Calculated properties

OsSbSe in P21/c
functional: r²SCAN
cell volume per atom: 20 A^3/atom

K3Ag3Sb2 in R-3m, #166
functional: r2SCAN+rVV10
cell volume per atom: 30 A^3/atom